Simulation summary

hexagonal Rb3Bi (P63/mmc, no. 194) (constrained to the Cs3Bi lattice) was studied in PBEsol, where its theoretical bandgap equals 0.00 eV.
Within HSE06@PBE, an ultrathin sheet of AlIn4GaTe6 (remark: doubtful) is found to have an electron affinity χ of 3.71 eV.